crystal; case; method; remark; result
Cu(cyclo[CCH2CH2CHCHCH2CH2CH])(hfac) adsorbed on Al/Cu-terminated θ-CuAl2(101); hfac: hexafluoroacetylacetonate; rev-vdW-DF2; -; "longest C-C bond length within the adsorbate 1.55 Å; longest Cu-O bond length within the adsorbate 2.17 Å; longest O-C bond length within the adsorbate 1.43 Å; longest C-F bond length within the adsorbate 1.37 Å"
Sc(Me-amd)3 adsorbed on Al/Sc-terminated Al3Sc(111) precovered with 6.9 H per nm²; 2.03 nm² cell, Me-amd: N,N'-dimethylacetamidinate; rev-vdW-DF2; the search may have missed a lower arrangement of the layer; longest C-C bond length within the adsorbate 1.51 Å